At the DD-PBE0 on HSE06 geometries level, Ti on Hf's site next to interstitial Li in monoclinic HfO2 [P21/c] (charge -1, spin 1, about C1 symmetry, nucleus: Ti with 7 O at 2.09 to 2.38 Å and 1 Li at 2.31 Å, part of the defect and with the most spin) (remark: transition-metal guests' couplings missed their lab check; much of the isotropic part may be the PAW potential's error; the orbital term is left out, and may be large) shows an isotropic hyperfine parameter a for ⁴⁷Ti of 38.0 MHz.
At the DFT-HSE06 level, a Tc-for-Ti substitution (Tc(Ti)) in rutile titanium dioxide [P4_2/mnm, #136] (charge -1, spin 1, about D2h symmetry, nucleus: Ti with 6 O at 1.86 to 2.05 Å, 2.84 Å from the atom with the most spin, mean of 2 alike) (remark: hardly checked against measurements for such a metal; much of the isotropic part may be the PAW potential's error; the orbital term is left out, and may be large) shows an isotropic hyperfine parameter a for ⁴⁷Ti of -1.04 MHz.